DFT results

Compound; Space group; Case; Functional; Remark; Lattice thermal conductivity κL at room temperature for a boundary mean free path of 20 nm [W/(m·K)]; Lattice thermal conductivity κL at room temperature for a boundary mean free path of 100 nm [W/(m·K)]; Lattice thermal conductivity κL at room temperature for a boundary mean free path of 1000 nm [W/(m·K)]
4H-SiC; P63mc; Au on Si's site, 4H polytype, hexagonal (h) Si site, charge -1, 2 unpaired electrons, no free-carrier scattering, 1e20 defects/cm³, averaged over directions; r2SCAN + T-matrix and Boltzmann transport; "this method missed its lab check on dopants that give free carriers; the defect's scattering is probably a little low; leaves out scattering by the defect's spin or reorientation; the force constants are rough; sensitive to a small gap between the defect's levels"; 22.7; 42.6; 58.5